| Formula | Space group | Case | Functional | Remark | Surface energy γ [J m-2] |
|---|---|---|---|---|---|
| rhombohedral CoCu | R-3m | (11-20)-oriented surface, 8.6-Å-thick slab | DFT-LDA | doubtful: it includes the strain energy of another functional's geometry | 2.54 |
| InY2AlN4 | P3m1 | (11-20) surface, 3.6 Å film | RPBE | doubtful: it includes the strain energy of another functional's geometry | 0.92 |
| monoclinic TiIrSi2 | P21/m | (0 1 0)-oriented surface, 8.0-Å-thick slab | r²SCAN | doubtful: it includes the strain energy of another functional's geometry | 1.37 |
| ilmenite-type MgGeO3 | R-3 | (0001)-oriented surface, 4.6-Å-thick slab | rigid-ion Morse (force field) | - | 1.19 |